| Compound | Space group | Case | Method | Remark | Result | expt. |
|---|---|---|---|---|---|---|
| YIn3N4 | P-43m | - | r2SCAN | doubtful: two programs disagree under PBEsol | mean high-frequency relative permittivity 7.032; polarization-averaged long-wavelength refractive index 2.652 | - |
| beta-GaS | P63/mmc | -0.75% uniaxial strain along [0001] | r2SCAN+D3(BJ) | - | average Poisson strain 0.052 % | - |
| rhombohedral GeBi2Te4 | R-3m | - | DD-r2SCANH | - | theoretical direct band gap 0.988 eV | band gap = 0.19 eV (trigonal) |
| cubic La5AgS8 | F-43m | - | PBEsol | - | stiffness matrix element C44 14.94 GPa; ν_H 0.395; longitudinal sound velocity v_l (polycrystalline) 3.997 km/s; shear sound speed (polycrystalline) 1.663 km/s; Debye temperature (elastic) 182.2 K | - |
| monoclinic Bi2S2Te | C2/m | - | PBEsol | - | theoretical bandgap energy 1.06 eV | - |
| trigonal BaMgAg2V2O8 | P-3 | - | HLE16 | - | theoretical direct band gap 3.476 eV | - |
| trigonal Ti5S2Se6Te2 | P3m1 | - | rVV10 | without LO-TO splitting | highest-frequency Γ mode without LO–TO splitting 339 cm-1 | - |
| AlSb | F-43m | +2.25% shear strain between [110] and [001] | optB88-vdW | - | lowest ω_opt(Γ) (< 0 if imaginary) 303.7 cm-1 | - |